{"compound": "titanium at the [1-10] tilt Σ11 (332) symmetric coincidence-site-lattice grain boundary in FCC Al", "system": "1 solute atom per 1.12 nm²", "method": "r2SCAN", "remark": "this method missed its lab check; may depend on the cell's size", "lowest segregation energy, referenced to a substitutional site in bulk Al (negative values favour segregation) [eV]": -0.11}